Computed values

## reaction Zr(SH)₃(g) + e⁻ → Zr(SH)₂(g) + SH⁻(g)
ωB97M-V//ωB97X-D3(BJ) results
remark: not checked against measurements; a ground state's spin is unsure
thermochemical threshold energy at 0 K: 1.73 eV

## pair of neutral Ti and Fe atoms in vacuum, lowest electronic state found, head-on collision, vs. center-of-mass energy
scalar-relativistic CCSD(T) results
remark: not checked against measurements
distance of closest approach (at 30 eV): 1.080 Å
distance of closest approach (at 100 eV): 0.875 Å
distance of closest approach (at 300 eV): 0.688 Å
distance of closest approach (at 1000 eV): 0.507 Å
distance of closest approach (at 3000 eV): 0.3411 Å

## non-crystalline In-Ga oxide of metal composition In:Ga = 3:1, O atom (bonded to 3 In and 1 Ga; to 2 In and 1 Ga without the defect; 2.82 Å from the defect) at interstitial H (charge +1; as a hydroxyl; nearest metals In at 2.5 Å, In at 2.7 Å, In at 2.7 Å, Ga at 2.8 Å and Ga at 2.9 Å)
HSE06 on r²SCAN geometries results
remark: such values missed their lab check; a learned potential made the glass; includes a lasting rearrangement of the glass
quadrupole coupling C_Q of ¹⁷O: 2.92 MHz

## a vacancy of Se beside a vacancy of Se across the layer in free-standing monolayer 1T-HfSe2
r²SCAN+rVV10 results
remark: depends on the cell's size; not checked against measurements
formation energy when neutral (from solid Se): 7.30 eV
formation energy when neutral (Hf-rich): 2.90 eV
formation energy when neutral (Se-rich): 7.30 eV

## monoclinic ZrO₂, Pt interstitial defect (Ptᵢ)
DD-RSH-CAM results
remark: this charge state isn't settled
distance from the Pt atom to its nearest neighbour, O (charge +4): 1.96 Å
distance from the Pt atom to its nearest neighbour, O (charge +2): 1.98 Å
distance from the Pt atom to its nearest neighbour, O (charge 0): 1.98 Å

## scission of surface-bound Ti(NH₃)F₂ into surface-bound TiF₂ and NH₃ on the N/Ti termination of TiN(100)
rev-vdW-DF2 results
remark: this method missed its lab check
activation barrier from the adsorbed reactant: 0.55 eV

## Cs-I, crystal structure from r2SCAN
r²SCAN with spin–orbit coupling + Boltzmann transport with a constant mean free path results
remark: the same calculation in r2SCAN missed its lab check
apparent carrier density from the size of the mean Hall coefficient at 295 K: 0.816 ×10²² cm⁻³
Hall mobility at 295 K per nm of mean free path: 2.44 cm²/(V s)

## gaseous ZnEt(NCO)⁻, doublet, anion of: ethyl(isocyanato)zinc
ωB97X-D3(BJ) results
zero-point energy: 2.066 eV

## wurtzite GaN with Be on 6.25% of the cation sites and compensating vacancies on 2.08% of the N sites, stress-free, one quasi-random Ga45Be3N47 cell
r²SCAN+rVV10 results
volume per cation site: 22.35 Å³
c/a ratio: 1.632
mean internal parameter u: 0.3766

## Au_6 cluster adsorbed on Ir(111), no chemical reaction with the support
DFT-PBEsol results
remark: the same calculation in r2SCAN+rVV10 missed its lab check; a larger cell may hold a lower, longer shape
energy of the heaped or upright form less the flat-lying form: 0.33 eV

## gaseous GeF4(CO)
PBE0-D3(BJ) results
Ge-F distance (centre to ligand): 1.687 Å
Ge-C distance (centre to ligand): 3.177 Å
intrinsic atomic orbital charge on the central Ge: 2.02 e
Bader charge on the central Ge: 2.73 e

## surface reaction H₂* + O* → OH* + H* on the W(110) surface
harmonic transition-state theory on rev-vdW-DF2 results
remark: this method missed its lab check on barriers
log10 of the forward rate constant in s⁻¹ (200 °C, per site at unit coverages): 2.1
log10 of the forward rate constant in s⁻¹ (300 °C, per site at unit coverages): 3.9
log10 of the forward rate constant in s⁻¹ (400 °C, per site at unit coverages): 5.2
log10 of the backward rate constant in s⁻¹ (300 °C, per site at unit coverages): 7.4

## the gas-phase reaction CoCp(CO)2 + SiCl(OSiH3)3 → CoCl(CO)2 + Si(OSiH3)3(cyclo[CHCHCHCHCH]), second reactant: a molecular model of a chloride; surface modeled: silica
PW6B95-D3(BJ)//ωB97X-D3(BJ) results
remark: not checked against measurements
activation enthalpy at 298 K (from separated reactants, singlet path): 161.7 kJ/mol

## single interstitial Ru atom in a-Nb₂O₅, charge q = +4, E_F − E_VBM = E_g/2, mean of the per-cell minimum-energy sites
HSE06 on r²SCAN geometries results
remark: not checked against measurements; a learned potential made the glass; the glass settled further in some cells
solution energy (against a free Ru atom): -6.46 eV

## the aqueous equilibrium [La(H2O)9]³⁺ + NO3⁻ ⇌ [La(NO3)(H2O)7]²⁺ + 2 H2O, ligand, in any protonation state: nitrate
ωB97M-V/SMD//B3LYP-D4 with 12 explicit outer waters results
remark: this method missed its lab check; the method's mean absolute error on like measurements is 1.8 log units
log10 of the binding constant at 25 °C: 1.8
standard Gibbs energy of reaction at 25 °C: -10.4 kJ/mol

## OH-terminated amorphous TiO₂ (4.1 OH nm⁻²), reaction O-H* + Ru(tmm)(CO)3 → O-Ru(CO)3(tmm·H)* (Ru(tmm)(CO)3 = tricarbonyl(trimethylenemethane)ruthenium) at a full inhibitor layer of ethanol (bound by EtOH + OH* → C2H5O* + H2O; 4.1 per nm²), less one molecule per cell,, A = 1.46 nm² per cell
r²SCAN+rVV10 results
remark: one patch of a glass that a learned potential made
reacting H-C distance at the transition state: 1.49 Å
reacting Ru-O distance at the transition state: 2.23 Å
reacting O-H distance at the transition state: 1.16 Å
reacting Ru-C distance at the transition state: 3.62 Å

## Rh(acac)(cod) adsorbed on Rh(111) precovered with 5.7 NH per nm², 1.57 nm² cell, acac: acetylacetonate, cod: 1,5-cyclooctadiene
RPBE//rev-vdW-DF2 results
remark: the same calculation in rev-vdW-DF2 missed its lab check on clean surfaces
adsorption energy (negative if bound): 0.49 eV

## single Ni atom on freestanding h-BN monolayer with a 21.8° tilt grain boundary of pentagon-heptagon (5-7) pairs containing N-N bonds
RPBE on r²SCAN+rVV10 geometries results
remark: not checked against measurements
barrier to pass through the sheet from where it lands (from above): 1.94 eV
barrier to pass through the sheet from where it lands (from below): 1.93 eV

## Au (space group Fm-3m), free-standing 2.38 nm thick (111) film, 10 atomic layers, 300 K, current along [10-1]
PBEsol + non-self-consistent spin-orbit coupling on rescaled r²SCAN geometries results
remark: not checked against measurements
ballistic conductance per width (Fermi level shifted by -0.2 eV): 27.5 G₀/nm
ballistic conductance per width (Fermi level shifted by -0.1 eV): 27.7 G₀/nm
ballistic conductance per width (Fermi level shifted by +0.1 eV): 28.3 G₀/nm
ballistic conductance per width (Fermi level shifted by +0.2 eV): 28.7 G₀/nm

## amorphous 2:1:3 indium-gallium-zinc oxide, O atom (neighbours In at 2.05 Å (which has 5 O), In at 2.07 Å (5 O), In at 2.23 Å (6 O); 2.62 Å from the defect) at an O vacancy (charge +1; the missing O was bonded to 3 In and 1 Zn; nearest metals Zn at 1.9 Å, In at 2.1 Å, In at 2.6 Å, In at 2.6 Å and In at 3.2 Å)
LAK on r²SCAN geometries results
remark: not checked against measurements; a learned potential made the glass; it may ionize in a larger cell; this form is never the stable one in HSE06
isotropic ¹⁷O hyperfine coupling: -25.8 MHz
principal ¹⁷O hyperfine value (smallest in size): -13.3 MHz
principal ¹⁷O hyperfine value (middle in size): -13.7 MHz
principal ¹⁷O hyperfine value (largest in size): -50.3 MHz

## Mo((CH3)3CN)2 adsorbed on Si-terminated tetragonal MoSi2(112)
rev-vdW-DF2 results
shortest bond from adsorbate Mo to surface Si: 2.51 Å
shortest bond from adsorbate Mo to surface Mo: 3.14 Å
shortest bond from adsorbate N to surface Si: 1.72 Å
shortest bond from adsorbate N to surface Mo: 2.38 Å
longest C-C bond length within the adsorbate: 1.54 Å
longest Mo-N bond length within the adsorbate: 2.12 Å

## clean (0001) surface of ruthenium in comparison with amorphous SiO₂ bearing 4.1 OH per square nanometer, initial uptake of (benzene)(1,3-cyclohexadiene)ruthenium after the inhibitor acetylacetone (enol) (100 Pa; a layer with a one-molecule gap in each cell wherever it stays), gas-phase precursor at a pressure of 10 Pa
transition-state theory on r²SCAN+rVV10 (no better than guessing on published processes) results
remark: this method missed its lab check on sticking probabilities; first steps on ideal surfaces, not a film's selectivity; one patch of a glass that a learned potential made; the limits are for a further step that takes 1 s or no time; the slab has a lower form; this approach missed its lab check on selectivity; uptake on Ru(0001) is rough; uptake on SiO2 may be too low
lower limit of log10 of the uptake rate on Ru(0001) over that on SiO2 (150 °C): -0.7
lower limit of log10 of the uptake rate on Ru(0001) over that on SiO2 (250 °C): -2.1
lower limit of log10 of the uptake rate on Ru(0001) over that on SiO2 (350 °C): -1.7
upper limit of log10 of the uptake rate on Ru(0001) over that on SiO2 (150 °C): 4.2
upper limit of log10 of the uptake rate on Ru(0001) over that on SiO2 (250 °C): 7.1
upper limit of log10 of the uptake rate on Ru(0001) over that on SiO2 (350 °C): 9.0

## pair of neutral Co and Rb atoms in vacuum, lowest electronic state found, head-on collision, vs. center-of-mass energy
scalar-relativistic r²SCAN results
remark: not checked against measurements; r2SCAN's free Co atom has a configuration that isn't the lowest in CCSD(T)
distance of closest approach (at 1 eV): 1.924 Å
distance of closest approach (at 3 eV): 1.741 Å
distance of closest approach (at 10 eV): 1.497 Å
distance of closest approach (at 30 eV): 1.263 Å
distance of closest approach (at 100 eV): 1.009 Å

## gas-phase bond fission of AsH₂(CF₃) yielding AsH(CF₃) + H
B2GP-PLYP-D3(BJ)//ωB97X-D3(BJ) results
remark: not checked against measurements
bond dissociation energy at 0 K: 3.05 eV

## pair of neutral Cu and Hg atoms in vacuum, lowest electronic state found, head-on collision, vs. center-of-mass energy
scalar-relativistic LDA results
remark: not checked against measurements
distance of closest approach (at 1 eV): 1.947 Å
distance of closest approach (at 3 eV): 1.824 Å
distance of closest approach (at 10 eV): 1.622 Å
distance of closest approach (at 30 eV): 1.399 Å
distance of closest approach (at 100 eV): 1.136 Å
distance of closest approach (at 300 eV): 0.895 Å

## fragmentation of adsorbed Al(C₂H₅)Br₂ into AlBr₂ and C₂H₅ adspecies on Al-terminated Al₃Ti(110)
rev-vdW-DF2 results
remark: this method missed its lab check
activation barrier from the adsorbed reactant: 0.35 eV
energy of the transition state relative to the gas-phase reactant: -1.58 eV

## SiH3(NiPr2) adsorbed on bare β-Ga2O3(010), coverage 0.73 per nm², intact
ωB97M-V//r²SCAN+rVV10 results
remark: not checked against measurements; partly dissociated, with a bond stretched by over 18%; the surface is metastable, as it has a lower form; at best metastable, as a reacted form is lower in r2SCAN+rVV10
adsorption energy (negative if bound): -1.84 eV

## CsCl-type IrAl(110) with one surface Ir vacancy per cell, surface cell area 101 Å²
DFT-r2SCAN results
remark: not checked against measurements; a wider cell would probably scatter more
fraction of reflected electrons that keep their in-plane wavevector: 0.85
fraction of electrons reflected into another band: 0.11

## ferroelectric orthorhombic HfO₂, Mg substituting for Hf paired with C substituting for O (Mg_{Hf}–C_{O}), most favourable atomic arrangement for each defect charge
DFT-HSE06 results
remark: the supercell may bias an open shell's anisotropy; not checked against measurements
transition level above the valence band top at a hydrostatic volume change of -1.5% (+2/+1): 3.515 eV
transition level above the valence band top at a hydrostatic volume change of +1.5% (+2/+1): 3.627 eV
transition level above the valence band top at -2% biaxial strain in the (001) plane (+2/+1): 3.473 eV
transition level above the valence band top at +2% biaxial strain in the (001) plane (+2/+1): 3.635 eV
transition level above the valence band top at -1% strain under uniaxial stress along [100] (+2/+1): 3.511 eV
transition level above the valence band top at +1% strain under uniaxial stress along [100] (+2/+1): 3.626 eV

## 4H-SiC, vacant Si site paired with O substituting for C (Va_{Si}–O_{C}), at the h site of C and the k site of Si, spin moment 1 μB in charge state -1 and 0 μB in charge state -2
HISS + one-dimensional multiphonon theory with HSE06 coupling results
remark: such values missed their lab check badly, and real capture can be far faster
direct multiphonon capture cross-section at 300 K (electron capture at charge -1): 2e-19 cm²

## pair of neutral Fe and Kr atoms in vacuum, lowest electronic state found, relative to the separated-atom limit
scalar-relativistic Hartree-Fock results
remark: not checked against measurements
interaction energy (2 Å apart): 4.032 eV
interaction energy (2.2 Å apart): 2.437 eV
interaction energy (2.4 Å apart): 1.556 eV
interaction energy (2.6 Å apart): 1.031 eV
interaction energy (2.8 Å apart): 0.696 eV
interaction energy (3 Å apart): 0.471 eV

## O(2×2)/Ru(0001) surface with hcp-site O at 1/4 ML coverage, intact adsorbed HNMe2, adsorbate coverage of 0.99 per nm²
r²SCAN on r²SCAN+rVV10 geometries results
work function with the adsorbate: 4.21 eV